[DFT-PBEsol] RaAu (space group Pm-3m): ωln = 5.3 meV, London magnetic penetration depth of the defect-free crystal = 45 nm, superconducting coherence length in the clean limit = 630 nm, λ × mean-squared phonon energy = 21 meV²
[DFT-PBEsol] cubic CaYSn₆ (space group Fm3̄m, #225): ωln = 9.3 meV, London magnetic penetration depth of the defect-free crystal = 38 nm, superconducting coherence length in the clean limit = 248 nm, superconducting gap anisotropy on the Fermi surface = 28 %, λ × mean-squared phonon energy = 88 meV²
[DFT-PBEsol] tetragonal SrPdH₂ (space group P4/mmm, #123): ωln = 39.0 meV, London magnetic penetration depth of the defect-free crystal = 39 nm, superconducting coherence length in the clean limit = 8015 nm, λ × mean-squared phonon energy = 1786 meV²
[DFT-PBEsol] half-Heusler LiAuSb: ωln = 10.1 meV, London magnetic penetration depth of the defect-free crystal = 37 nm, superconducting coherence length in the clean limit = 3470 nm, λ × mean-squared phonon energy = 117 meV²
[DFT-r2SCAN] orthorhombic Mo₂IrB₂ (space group Immm, #71): ωln = 21.1 meV, λL (clean limit, r2SCAN) = 51 nm, intrinsic coherence length ξ0 from r²SCAN = 154 nm, superconducting gap variation over the Fermi surface (r2SCAN) = 60 %, λep⟨(ħω)²⟩ with the r²SCAN functional = 540 meV²
[DFT-PBEsol] La3Lu (space group I4/mmm): ωln = 7.2 meV, London magnetic penetration depth of the defect-free crystal = 76 nm, superconducting coherence length in the clean limit = 23 nm, superconducting gap anisotropy on the Fermi surface = 16 %, λ × mean-squared phonon energy = 79 meV²
[DFT-PBEsol] La6InAl (space group P4/mmm): ωln = 7.2 meV, London magnetic penetration depth of the defect-free crystal = 82 nm, superconducting coherence length in the clean limit = 13 nm, superconducting gap anisotropy on the Fermi surface = 20 %, λ × mean-squared phonon energy = 115 meV²
[DFT-PBEsol] monoclinic Th₂C₂N (space group C2/m, #12): ωln = 25.4 meV, London magnetic penetration depth of the defect-free crystal = 47 nm, superconducting coherence length in the clean limit = 847 nm, λ × mean-squared phonon energy = 787 meV²
[DFT-PBEsol] tetragonal LaCoGe₃ (space group I4mm, #107): ωln = 17.2 meV, λ × mean-squared phonon energy = 105 meV², thermodynamic critical field Hc at 0 K = 0 mT
[DFT-PBEsol] cubic CaLaMg₂ (space group Fm3̄m, #225): ωln = 12.1 meV, London magnetic penetration depth of the defect-free crystal = 66 nm, superconducting coherence length in the clean limit = 1012 nm, λ × mean-squared phonon energy = 102 meV²
[DFT-PBEsol] cubic RaAg₂ (space group Fd3̄m, #227): ωln = 5.7 meV, λ × mean-squared phonon energy = 14 meV²
[DFT-PBEsol] rhombohedral NaSn₂Bi₂ (space group R3̄m, #166): ωln = 4.2 meV, London magnetic penetration depth of the defect-free crystal = 72 nm, superconducting coherence length in the clean limit = 194 nm, superconducting gap anisotropy on the Fermi surface = 32 %, λ × mean-squared phonon energy = 50 meV²
[DFT-PBEsol] CsCl-type YAl: ωln = 14.4 meV, λ × mean-squared phonon energy = 76 meV²
[DFT-PBEsol] CaBeGe (space group P-6m2): ωln = 21.6 meV, London magnetic penetration depth of the defect-free crystal = 64 nm, superconducting coherence length in the clean limit = 1265 nm, superconducting gap anisotropy on the Fermi surface = 97 %, λ × mean-squared phonon energy = 443 meV²
[DFT-PBEsol] orthorhombic YRhSi₂ (space group Cmcm, #63): ωln = 15.7 meV, London magnetic penetration depth of the defect-free crystal = 50 nm, superconducting coherence length in the clean limit = 151 nm, superconducting gap anisotropy on the Fermi surface = 27 %, λ × mean-squared phonon energy = 330 meV²
[DFT-PBEsol] hexagonal BaPdCd (space group P6₃/mmc, #194): ωln = 5.5 meV, λ × mean-squared phonon energy = 19 meV²